Calculated properties

Compound; Space group; System; Functional; Remark; Result; measured
rhombohedral V2Te3; R-3; -; DFT-PBEsol; not the ground state; volume 22.9 Å³ per atom; -
cubic MnRuCoSn(110) slab; F-43m; d_slab = 4.3 Å; DFT-PBEsol; -; "density of states within about 0.2 eV of the Fermi level 1.225 states/eV per atom; spin polarisation near the Fermi level 7.37 %; largest spin moment on one atom 2.824 μB"; -
PdCuGa; I4mm; -; DFT-r2SCAN; -; "lattice constant a 3.085 Å; lattice constant c 8.552 Å; density 9.782 g/cm³; mean distance to the nearest neighbour 2.565 Å; shortest distance between two atoms 2.545 Å"; -
Pt5Cu; Cmmm; -; EAM (force field); -; bulk modulus 275 GPa; -
trigonal InAlPSb(11-20) slab; P3m1; d_slab = 4.2 Å; DFT-HSE06; -; "mean distance to the nearest neighbour 2.473 Å; distance between the film's outermost nuclei 3.235 Å; shortest distance between two atoms 2.303 Å"; -
rhombohedral CaRuO3; R-3c; -; DFT-PBEsol; -; spin polarisation near the Fermi level -1.02 %; -
rhombohedral BaPb3(0001) slab; R-3m; d_slab = 14.2 Å; DFT-PBEsol; -; work function 3.21 eV; -
tetragonal BaCo2B2(100) slab; I4/mmm; d_slab = 12.6 Å; DFT-HSE06; -; computed band gap 0.00 eV; -
rhombohedral PtTe; R-3m; -; DFT-r2SCAN; -; density of states within about 0.4 eV of the Fermi level 0.441 states/eV per atom; -
C15 PuAl2; -; -; B3PW91; doubtful; "computed widest gap near the Fermi level 0.608 eV; computed gap between filled and empty levels 0.608 eV"; band gap 0 eV (MgCu2 type, metallic, no gap)
tetragonal LaSbO4(001) slab; I4_1/a; d_slab = 8.7 Å; DFT-PBEsol; -; surface energy 0.82 J/m²; -
Pt2B; P63/mmc; -; DFT (LDA); -; density of states within about 0.4 eV of the Fermi level 0.498 states/eV per atom; -
ScMoO2; R-3m; (11-20) surface, 7.6 Å film; DFT-r2SCAN; -; density of states within about 0.2 eV of the Fermi level 0.283 states/eV per atom; -
tetragonal Sr2MnO3Cl(100) slab; P4/nmm; d_slab = 9.6 Å; DFT-HSE06; -; net magnetic moment 0.57 μB per atom; -
tetragonal LuBi2O4At; P4/mmm; Pb_Bi center, 1 in every 8 substituted; DFT-HSE06; doubtful: it includes the strain energy of another functional's geometry; substitution energy 0.80 eV; -
trigonal Mg2SiO4; P-3m1; Sc_Mg center (site 1 of 2), 1 in every 8 substituted; DFT-PBEsol; -; substitution energy 0.18 eV; -
tetragonal Co2PdSi2; P4/mbm; Ge_Si center, 1 in every 12 substituted; MS0; doubtful: it includes the strain energy of another functional's geometry; substitution energy 0.50 eV; -
triclinic ZrSnS4; P1; Ga_Sn center (site 1 of 2), 1 in every 4 substituted; HSE06+D3(BJ); -; substitution energy 1.05 eV; -
tetragonal CdGeN2; I-42d; Ag_Cd center, 10% Ag doping; HSE12s; -; "computed gap between filled and empty levels 1.191 eV; net spin moment of the cell 1 μB; largest spin moment on one atom 0.336 μB"; -
tetragonal CaAu2Si2; I4/mmm; -; vdW-DF3-opt2; -; computed band gap 0.00 eV; -
orthorhombic BaZn2Ge2O7; Cmcm; -; DFT-r2SCAN; -; hole mass (harmonic mean over directions) 2.889 m_e; -
rhombohedral Mg6Ga5N; R-3c; neutral V_Ga center (10-fold site), 24 atoms per supercell; DFT-HSE06; -; density of states within about 0.4 eV of the Fermi level 0.193 states/eV per atom; -
PtNi2CuAl2; P4mm; -; DFT-PBEsol; -; bulk modulus 187 GPa; -
tetragonal BaMgGa3; I-4m2; neutral Ba_Mg center, 25 atoms per supercell; DFT-r2SCAN; -; "mean outward shift of the defect site's first shell of neighbours 0.298 Å; largest shift of a host atom 0.307 Å"; -